Simulation summary

In experiments on Ca3(PO4)2 (R-3m), the density is 3.47 g/cm³ (tuite). In experiments on Ca3(PO4)2 (phase not stated), the cohesive energy is 7278 kJ/mol (298.15 K, enthalpy of atomisation at 298 K). r2SCAN meta-GGA predicts that γ-TCP has a theoretical density of 3.48 g/cm^3, a decomposition energy (negative if stable) of 15 meV per atom and a cohesive energy of 5.87 eV per atom.
r2SCAN meta-GGA predicts that PbNiO3 in R3c has a B0 of 149 GPa.
PBEsol, with the gap widened to HSE06's gives Ba₂Sc₂O₅ in Pbam a high-frequency dielectric constant with the band gap corrected to the HSE06 value of 3.9 and a static dielectric constant ε0 with a scissor correction to the HSE06 gap of 20.3.
r2SCAN+rVV10 gives Cu2InAlTe4 in I-4 a lattice thermal conductivity κa at 300 K from r2SCAN BTE calculations of 8.46 W/mK, a r2SCAN lattice thermal conductivity κL in the b direction at 300 K from the phonon Boltzmann equation of 8.46 W/mK, a κL along c at 300 K (r2SCAN-BTE) of 7.88 W/mK, a phonon mean free path at which the normalized cumulative κL reaches 0.5 (BTE with r2SCAN, T = 300 K) of 183.6 nm, an isotope-pure κph at T = 300 K, averaged over directions (BTE, r2SCAN) of 8.39 W/mK and a 4ph scattering rate Γ_4ph normalised by the total rate for heat-carrying modes at 300 K (BTE with r2SCAN force constants) of 16.6 %.
r2SCAN meta-GGA predicts that the CuGaSiSe₄ (100) surface in I4̄ (remark: may be polar) has a surface energy of 0.9 J/m^2.
r2SCAN's bands fitted to HSE06's (with spin-orbit coupling) predicts that Cu2BeSiS4 in I-42m has a bandgap of the input band structure (HSE06 with SOC) of 2.70 eV.
r2SCAN+rVV10 gives Ag₂HgSiTe₃Se in Cm a volume of 29 Å³/atom.
r2SCAN meta-GGA gives the Sc₈As₄Se₃ (001) surface in C2/m a surface energy of 0.7 J/m^2.
Meep, on r2SCAN predicts that Hf₄CoN₂ in Cmcm has an extinction ratio of the wire-grid polariser at a wavelength of 193 nm of 26.6 dB and a wire grid polarizer transmission (193 nm) of 28 %.
HSE06 hybrid DFT predicts that monoclinic yttrium oxytungstate has a theoretical bandgap energy of 4.9 eV.
r2SCAN meta-GGA predicts that ZrSnTe in P4/nmm has a principal plasma energy ratio ħω_p,mid/ħω_p,max of 1, a solar absorptance αs (flat surface) of 52 %, a visible light transmittance of a film 10 nm thick of 22 %, a plasmonic quality factor −ε1/ε2 at 633 nm of 0.00, a reflectance at 633 nm of 48 % and a difference in %R between polarizations (λ = 633 nm) of 3 points.
r2SCAN meta-GGA gives Zr₂Ti₂N₃ in C2/m an enthalpy of formation of -1.8 eV per atom.
r2SCAN meta-GGA predicts that Hf3Tc2Tl in P4/mmm has an enthalpy of formation of -0.4 eV per atom.
r2SCAN meta-GGA predicts that Mg2V4O9 in C2/c has a largest site-resolved magnetic moment of 1.19 μB, a μ0M of 0.47 T and an energy gain of the FM state over the most stable alternative spin configuration of 16 meV per magnetic atom.
r2SCAN meta-GGA gives Tm₃Pt in Pnma (remark: 4f moments left out; the magnetic order is undecided) a net spin moment of 0.1 μB per atom.
r2SCAN meta-GGA gives In₂HfO₅ in Pnma a lattice thermal conductivity κa at 300 K from r2SCAN BTE calculations of 2.80 W/mK, a r2SCAN lattice thermal conductivity κL in the b direction at 300 K from the phonon Boltzmann equation of 2.78 W/mK, a κL along c at 300 K (r2SCAN-BTE) of 2.17 W/mK, a phonon mean free path at which the normalized cumulative κL reaches 0.5 (BTE with r2SCAN, T = 300 K) of 15.7 nm, an isotope-pure κph at T = 300 K, averaged over directions (BTE, r2SCAN) of 2.59 W/mK and a 4ph scattering rate Γ_4ph normalised by the total rate for heat-carrying modes at 300 K (BTE with r2SCAN force constants) of 11.0 %.
r2SCAN meta-GGA gives zinc silicon diphosphide in P4̄m2 (temperature: 300) a κL along c at 300 K (r2SCAN-BTE) of 26.67 W/mK and a κL(isotopically pure)/κL(natural) − 1 (r2SCAN, 300 K) of 5.0 %.
r2SCAN meta-GGA gives the Bi₂MgMnO₆ (113̄) surface in P2₁/c a surface energy of 1.2 J/m^2.
r2SCAN meta-GGA gives In₂AsS in P4/mmm a B0 of 72 GPa.
r2SCAN meta-GGA gives the (111) surface of A15 V3Pt in Pm-3n a surface energy of 2.9 J/m^2.
r2SCAN meta-GGA predicts that V₈AlC₄ in C2/m has a B0 of 215 GPa.
r2SCAN meta-GGA gives Al2Te3 in Cc a volume of 33 Å³/atom.
r2SCAN with the gap of G₀W₀@r2SCAN, with independent particles gives Bi2MgSnO6 in R3 (gap: G0W0, wavelength: 248, period: 100, width: 30, height: 150) a film refractive index at 248 nm of 3.10 and an optical constant k of the film at 248 nm of 0.33.
HSE06 hybrid DFT predicts that AgZn₂InTe₄ in I4̄ (temperature: 300, grain: 20) has a lattice thermal conductivity along the c axis at 300 K (BTE, HSE06) of 4.32 W/mK.
r2SCAN+U predicts that Na₄CuO₃ in Cc has a fraction of the positive contribution to thermal expansion canceled by modes with negative Grüneisen parameters at 300 K (r2SCAN+U) of 1 %, an average linear thermal expansivity at T = 300 K from a full QHA calculation with r2SCAN+U of 17.1 ppm/K and a Young's modulus times the square of the r2SCAN+U mean linear thermal expansion coefficient at 300 K of 12.6 J/(m³ K²).
an optimally tuned hybrid predicts that BaNdGaO4 in I4mm (remark: 4f levels left out) has a theoretical bandgap energy of 5.2 eV.
r2SCAN meta-GGA predicts that CuSb in P63/mmc has a theoretical density of 7.99 g/cm^3, a decomposition energy (negative if stable) of 40 meV per atom, a cohesive energy of 3.18 eV per atom and a density of states at the Fermi level of 0.44 per eV per atom.
r2SCAN meta-GGA predicts that Y₄Ge₃ in I4̄3d has a hyperbolic window width ΔE of 0.00 eV, a CIELAB chroma of 8, a L* value of 73.4, an a* (redness/greenness) of -1, a yellowness (b*) of 8 and a solar absorptance αs (flat surface) of 51 %.
r2SCAN+rVV10 predicts that AgZnGaTe₃ in P4̄ has a B0 of 50 GPa.
r2SCAN meta-GGA gives the ZrW₇ (113) surface in P4/mmm a vacuum work function of 4.3 eV.
r2SCANh predicts that Ruddlesden–Popper Sr₃Sn₂O₇ in Cmc2₁ has a theoretical direct band gap of 4.24 eV, a theoretical density of 6.02 g/cm^3 and a decomposition energy (negative if stable) of 0 meV per atom.
r2SCAN meta-GGA gives indium antimonate in P2/c a r2SCAN-BTE phonon thermal conductivity at 300 K, maximised over all directions of 20.51 W/mK.